First-principles data

* OH-terminated amorphous SiO2 (4.1 OH nm⁻²), MoO2Cl2 adsorbed on a full inhibitor layer of 1,2,4-triazole (bound by triazole + OH* → C2H2N3* + H2O; 3.4 per nm²), at a gas pressure of 10 Pa, in a 1.45 nm² simulation cell: transition-state theory on r2SCAN+rVV10 (remark: not checked against measurements; one patch of a glass that a learned potential made; the slab has a lower form; with estimated vibrations) log10(equilibrium coverage) of the molecularly adsorbed species at 400 °C, as a fraction of sites and with reactions neglected -6.1
* bare tungsten(110), bis(tert-butylimido)bis(dimethylamido)molybdenum adsorbed on a full inhibitor layer of pyridine (bound by pyridine → C5H4N* + ½ H2; 4.7 per nm²), at a gas pressure of 10 Pa, in a 1.48 nm² simulation cell: transition-state theory on optB88-vdW//r2SCAN+rVV10 (remark: not checked against measurements; with estimated vibrations) log10(equilibrium coverage) of the molecularly adsorbed species at 250 °C, as a fraction of sites and with reactions neglected -7.4
* bare ruthenium(0001), dichlorobis(cyclopentadienyl)hafnium adsorbed on a full inhibitor layer of acetylacetone (enol) (bound by Hacac → C5H7O2* + ½ H2; 2.5 per nm²), less one molecule per cell,, at a gas pressure of 10 Pa, in a 1.57 nm² simulation cell: transition-state theory on rev-vdW-DF2//r2SCAN+rVV10 (remark: not checked against measurements; with estimated vibrations) log10(equilibrium coverage) of the molecularly adsorbed species at 250 °C, as a fraction of sites and with reactions neglected -5.1
* bare C54-phase TiSi2(001), tetrakis(dimethylamido)hafnium adsorbed on a full inhibitor layer of bis(dimethylamino)dimethylsilane (bound by SiMe2(NMe2)2 → SiC4H12N* + C2H6N*; 1.3 per nm²), less one molecule per cell,, at a gas pressure of 10 Pa, in a 1.57 nm² simulation cell: transition-state theory on optB88-vdW//r2SCAN+rVV10 (remark: not checked against measurements; the slab has a lower form; with estimated vibrations) log10(equilibrium coverage) of the molecularly adsorbed species at 250 °C, as a fraction of sites and with reactions neglected 0.0
* OH-terminated amorphous HfO2 (6.7 OH nm⁻²), MoO2Cl2 adsorbed on a full inhibitor layer of butylphosphonic acid (bound by BuPO3H2 + OH* → PC4H10O3* + H2O; 3.3 per nm²), at a gas pressure of 10 Pa, in a 1.19 nm² simulation cell: transition-state theory on optB88-vdW//r2SCAN+rVV10 (remark: not checked against measurements; one patch of a glass that a learned potential made; the reference layer relaxed to a lower form; with estimated vibrations) log10(equilibrium coverage) of the molecularly adsorbed species at 400 °C, as a fraction of sites and with reactions neglected -8.5
* OH-terminated amorphous Al2O3 (7.2 groups/nm²) bearing O-Ru(PhEt)(Et-chd·H)* formed from Ru(PhEt)(Et-chd) and O-H*, H2 adsorbed, at a gas pressure of 10 Pa, in a 1.11 nm² simulation cell: transition-state theory on ωB97M-V//r2SCAN+rVV10 (remark: not checked against measurements; one patch of a glass that a learned potential made; the slab has a lower form) log10(equilibrium coverage) of the molecularly adsorbed species at 250 °C, as a fraction of sites and with reactions neglected -7.2
* β-Si3N4(0001) with 6.0 OH and 6.0 NH per nm², MoO2Br2 adsorbed, 1.50 nm² cell, gas at 10 Pa: transition-state theory on ωB97M-V//r2SCAN+rVV10 (remark: not checked against measurements; the slab has a lower form) log10(equilibrium coverage) of the molecularly adsorbed species at 250 °C, as a fraction of sites and with reactions neglected -7.1
* pristine TiN(100), dicarbonyl(methylcyclopentadienyl)(nitrosyl)molybdenum adsorbed on a full inhibitor layer of acetic acid (bound by AcOH → C2H3O2* + ½ H2; 5.6 per nm²), less one molecule per cell,, at a gas pressure of 10 Pa, in a 1.78 nm² simulation cell: transition-state theory on rev-vdW-DF2//r2SCAN+rVV10 (remark: not checked against measurements; its electronic state is in doubt; with estimated vibrations) log10(equilibrium coverage) of the molecularly adsorbed species at 250 °C, as a fraction of sites and with reactions neglected -6.8
* bare copper(111), HfCl4 adsorbed on a full inhibitor layer of 3-hexyne (bound by hexyne → C6H9* + ½ H2; 2.7 per nm²), at a gas pressure of 10 Pa, in a 1.48 nm² simulation cell: transition-state theory on optB88-vdW//r2SCAN+rVV10 (remark: not checked against measurements; the inhibitors move aside, over an unknown barrier; with estimated vibrations) log10(equilibrium coverage) of the molecularly adsorbed species at 250 °C, as a fraction of sites and with reactions neglected -4.7
* OH-terminated amorphous TiO2 (4.1 OH nm⁻²), bis(ethylcyclopentadienyl)ruthenium adsorbed on a full inhibitor layer of butanethiol (bound by BuSH + OH* → C4H9S* + H2O; 2.7 per nm²), less one molecule per cell,, at a gas pressure of 10 Pa, in a 1.46 nm² simulation cell: transition-state theory on HSE06-D3(BJ)//r2SCAN+rVV10 (remark: not checked against measurements; one patch of a glass that a learned potential made; with estimated vibrations) log10(equilibrium coverage) of the molecularly adsorbed species at 250 °C, as a fraction of sites and with reactions neglected -6.1
* Si(100)-(2×1), with one H on each dimer atom, SiH4 adsorbed, 1.18 nm² cell, gas at 10 Pa: transition-state theory on ωB97M-V//r2SCAN+rVV10 (remark: not checked against measurements) log10(equilibrium coverage) of the molecularly adsorbed species at 250 °C, as a fraction of sites and with reactions neglected -7.8
* hydroxylated monoclinic ZrO2(-111), with 4.5 bridging OH per nm², tetrakis(dimethylamido)zirconium adsorbed on a full inhibitor layer of (dimethylamino)trimethylsilane (bound by SiMe3(NMe2) + H* → SiC3H9* + C2H7N; 3.0 per nm²), 1.33 nm² cell, gas at 10 Pa: transition-state theory on rev-vdW-DF2//r2SCAN+rVV10 (remark: not checked against measurements; with estimated vibrations) log10(equilibrium coverage) of the molecularly adsorbed species at 250 °C, as a fraction of sites and with reactions neglected -9.8
* OH-terminated amorphous Ta2O5 (4.7 OH nm⁻²), H2O adsorbed on a full inhibitor layer of bis(dimethylamino)dimethylsilane (bound by SiMe2(NMe2)2 + H* → SiC4H12N* + C2H7N; 3.1 per nm²), at a gas pressure of 10 Pa, in a 1.27 nm² simulation cell: transition-state theory on optB88-vdW//r2SCAN+rVV10 (remark: r2SCAN+rVV10 missed its lab check on layers' densities and losses; one patch of a glass that a learned potential made; the slab has a lower form) log10(equilibrium coverage) of the molecularly adsorbed species at 250 °C, as a fraction of sites and with reactions neglected -6.3
* bare molybdenum(110), Mo(CO)6 adsorbed on a full inhibitor layer of 1-hexyne (bound by BuCCH → C6H9* + ½ H2; 5.9 per nm²), less one molecule per cell,, at a gas pressure of 10 Pa, in a 1.54 nm² simulation cell: transition-state theory on rev-vdW-DF2//r2SCAN+rVV10 (remark: not checked against measurements; with estimated vibrations) log10(equilibrium coverage) of the molecularly adsorbed species at 250 °C, as a fraction of sites and with reactions neglected -10.0